First-principles data

formula & symmetry & case & method & remark & result & experiment \\
\hline
SbTeSe3 & P2_1/m & at 1.5 GPa & r²SCAN & doubtful: the cell's symmetry or starting geometry may have kept it from a lower structure & reflectance at 589 nm 40.78 %; refractive index at 589 nm 2.846; extinction coefficient at 589 nm 2.105; refractive index at 193 nm 1.196; extinction coefficient at 193 nm 1.705 & - \\
In2AlF6 & C2/m & - & GGA-PBEsol & doubtful: the result may have an error that comes from the set-up or the analysis & reflectance at 589 nm 0.574 %; refractive index at 589 nm 1.149; extinction coefficient at 589 nm 0.067 & - \\
V3NbAl2N2 & P3m1 & - & r²SCAN & - & reflectance at 589 nm 45.66 %; refractive index at 589 nm 3.722; extinction coefficient at 589 nm 2.258; refractive index at 193 nm 1.714; extinction coefficient at 193 nm 2.490 & - \\
Au6InSn & P-6m2 & - & mTASK & - & reflectance at 589 nm 73.92 %; refractive index at 589 nm 1.595; extinction coefficient at 589 nm 4.211; refractive index at 193 nm 1.353; extinction coefficient at 193 nm 1.690 & - \\
WO3 & P6/mmm & on the lattice of UO3 & r²SCAN & - & reflectance at 589 nm 47.89 %; refractive index at 589 nm 4.354; extinction coefficient at 589 nm 2.181; refractive index at 193 nm 1.119; extinction coefficient at 193 nm 1.670 & unstrained WO3 (P21/c): refractive index 2.5 (single crystal, 298 K, mean of principal indices, modified Chaulnes method) \\
InSc2CSn & P4/mmm & - & AM05 & - & reflectance at 589 nm 55.54 %; refractive index at 589 nm 3.414; extinction coefficient at 589 nm 3.352; refractive index at 193 nm 1.213; extinction coefficient at 193 nm 2.034 & - \\
InSeO3H & P-1 & - & HSE06+BSE & - & reflectance at 589 nm 13.75 %; refractive index at 589 nm 2.179 & - \\
TiW2Mn & P4/nmm & +2.4% biaxial strain in the (001) plane & DFT-LDA & - & reflectance at 589 nm 61.97 %; refractive index at 589 nm 4.152; extinction coefficient at 589 nm 4.138; refractive index at 193 nm 0.882; extinction coefficient at 193 nm 2.854 & - \\
IrRh2Pt12 & I4/m & at 10 GPa & GGA-PBEsol & - & reflectance at 589 nm 78.45 %; refractive index at 589 nm 2.092; extinction coefficient at 589 nm 5.411; refractive index at 193 nm 1.105; extinction coefficient at 193 nm 1.427 & - \\
MgCu2SiS2TeSe & Cc & - & r²SCAN & - & reflectance at 589 nm 19.20 %; refractive index at 589 nm 2.436; extinction coefficient at 589 nm 0.503; refractive index at 193 nm 2.247; extinction coefficient at 193 nm 1.831 & - \\
Ag2WBr6 & R-3 & -0.75% biaxial strain in the (0001) plane & r2SCAN-L & - & reflectance at 589 nm 21.27 %; refractive index at 589 nm 2.314; extinction coefficient at 589 nm 0.880; refractive index at 193 nm 2.260; extinction coefficient at 193 nm 0.860 & - \\
AuHg2InS4 & Cm & - & r²SCAN & - & reflectance at 589 nm 24.07 %; refractive index at 589 nm 2.811; extinction coefficient at 589 nm 0.535; refractive index at 193 nm 2.130; extinction coefficient at 193 nm 1.395 & - \\
AuSbSn & R-3m & on the lattice of CuSbSn & GGA-PBEsol & - & reflectance at 589 nm 72.62 %; refractive index at 589 nm 2.395; extinction coefficient at 589 nm 4.844; refractive index at 193 nm 0.827; extinction coefficient at 193 nm 2.100 & - \\
Ba2GeO4 & I4/mmm & - & r²SCAN & - & reflectance at 589 nm 12.75 %; refractive index at 589 nm 2.111; extinction coefficient at 589 nm 0.000; refractive index at 193 nm 2.418 & Ba2GeO4 (orthorhombic, Pnma): refractive index 1.83 (at 589 nm, least principal value) \\
GaSb3S3Te3 & Pm & -1.5% uniaxial strain along [010] & MS-B86bl & - & reflectance at 589 nm 54.65 %; refractive index at 589 nm 4.533; refractive index at 193 nm 1.259; extinction coefficient at 193 nm 1.764 & - \\
Ti6Bi2P & P-62m & - & DFT-LDA & - & reflectance at 589 nm 47.88 %; refractive index at 589 nm 3.056; extinction coefficient at 589 nm 2.646; refractive index at 193 nm 1.361; extinction coefficient at 193 nm 2.418 & - \\
MnPt6In & P4/mmm & - & GGA-PBEsol & - & reflectance at 589 nm 62.49 %; refractive index at 589 nm 3.874; extinction coefficient at 589 nm 4.191; refractive index at 193 nm 1.797; extinction coefficient at 193 nm 1.729 & - \\
WMo4Si3 & I4/mcm & +0.75% shear strain between [100] and [001] & r²SCAN & - & reflectance at 589 nm 50.96 %; refractive index at 589 nm 3.546; extinction coefficient at 589 nm 2.873; refractive index at 193 nm 2.171; extinction coefficient at 193 nm 2.118 & - \\
Mo2TiSe3Te3 & P3m1 & - & r2SCAN+rVV10 & - & reflectance at 589 nm 33.51 %; refractive index at 589 nm 2.410; refractive index at 193 nm 1.524; extinction coefficient at 193 nm 1.646 & - \\
Ti2InGe & P4/mmm & - & GGA-PBEsol & - & reflectance at 589 nm 59.52 %; refractive index at 589 nm 2.577; extinction coefficient at 589 nm 3.559; refractive index at 193 nm 1.110; extinction coefficient at 193 nm 2.724 & - \\
metacinnabar (HgS) & - & +2.4% uniaxial strain along [110] & GGA-PBEsol & - & reflectance at 589 nm 30.60 %; refractive index at 589 nm 3.175; extinction coefficient at 589 nm 0.933; refractive index at 193 nm 2.099; extinction coefficient at 193 nm 1.227 & unstrained HgS (F-43m): refractive index 3.37 (at 589 nm, 4-coordinate polymorph) \\
Rb2N2F & C2/m & - & r²SCAN & - & reflectance at 589 nm 0.374 %; refractive index at 589 nm 1.090; extinction coefficient at 589 nm 0.091; refractive index at 193 nm 1.522; extinction coefficient at 193 nm 0.061 & - \\
Hf2Ir2Co2InPb & P-4m2 & - & GGA-PBEsol & - & reflectance at 589 nm 51.79 %; refractive index at 589 nm 4.105; extinction coefficient at 589 nm 2.828; refractive index at 193 nm 1.852; extinction coefficient at 193 nm 2.442 & - \\
Ta5Nb3Mn4In4 & I4mm & - & GGA-PBEsol & - & reflectance at 589 nm 60.33 %; refractive index at 589 nm 4.396; extinction coefficient at 589 nm 3.900; refractive index at 193 nm 1.192; extinction coefficient at 193 nm 2.848 & - \\